Simulation summary

## Al(111)/w-Al₀.₆₇Sc₀.₃₃N(0001)/Al(111) capacitor in short circuit, 12 cation layers thick, ordered alloy with minority cations in zigzag chains, fcc Al strained to match the film, abrupt interfaces, single domain
r²SCAN+rVV10 results
remark: not checked against measurements
mean out-of-plane polar cation-anion offset in the bulk: 0.50 Å